Pt2Co3Fe5 in P4/mmm, no. 123 by MACE-MPA-0 (machine-learned potential) → G_Hill 83.68 GPa, VRH-averaged elastic modulus E 220.4 GPa, elastic modulus C11 299.5 GPa, elastic modulus C12 116.5 GPa, elastic modulus C13 179.8 GPa, elastic modulus C33 256.0 GPa
NiIrSr2O6 in I4/m, no. 87, under 12 GPa pressure by DFT-PBE → cell volume per atom 12 A^3/atom
Ga5Al3S8 in P3m1 by PET-MAD-S 1.6+D3(BJ) (machine-learned potential) (remark: without LO-TO splitting) → highest Γ-point phonon frequency 445 1/cm
TaMoSi2 in R-3m, no. 166 by DFT-PBE → E_form 0.1 eV per atom
Cs2S3 in Cmc2_1, no. 36, using the Cs2Se3 cell parameters by DFT-PBE → electron effective mass 0.78 m_e
FeCr3Ag4O8 in R-3m, no. 166 by PBE+U → total magnetic moment per atom 0.2 μB per atom
AlCuCoW in Pmm2, no. 25 by EAM (force field) (remark: doubtful: it relaxed to a cell whose proportions differ from the given one's by over 8%) → minimum optical phonon frequency ω_min at the Γ point (imaginary modes negative) 131.9 1/cm
Cr2F3Cl3, two-dimensional crystal, uniaxially strained in-plane by +2.4%, normal to a shortest lattice vector, remaining dimensions unchanged by DFT-PBE → total magnetic moment per atom 0.8 μB per atom
perovskite KZnF3 in Pm-3m, -2.25% uniaxial strain along [001] by rSCAN → electron effective mass 0.46 m_e
TaSbO5 in Pmc2_1, no. 26 by DFT-PBE (remark: doubtful: the gap is so narrow that the bands may be inverted) → electron effective mass 0.52 m_e
WHfO5 in I4mm, no. 107, under 4.5 GPa pressure by DFT-PBE → lattice parameter along the a axis 5.311 Å, c-axis lattice parameter 9.423 Å, crystallographic density Dx 5.528 g/cm^3, mean NN distance 1.862 Å, shortest center-to-vertex distance in the O coordination polyhedron 1.808 Å, maximum first-shell bond length around oxygen 2.008 Å
ZrTiSi2 in Pmm2 by DFT (LDA) → cell volume per atom 15 A^3/atom